PdCoSi2 (P21/m), +2.25% uniaxial strain along [100] by DFT-PBE -> mean atomic volume 13.4 Å3/atom